formula & space group & theory & volume [Å³/atom] \\
\hline
Al₃Hf₃Mn₂Rh & #189 & r2SCAN & 17 \\
Pb4Zn2N2AsP & Pm & PBEsol & 22 \\
AgAl₅Cu₂Ni₂ & #12 & PBEsol & 14 \\
Hg₂MgTe₄Zn & #121 & PBEsol & 33 \\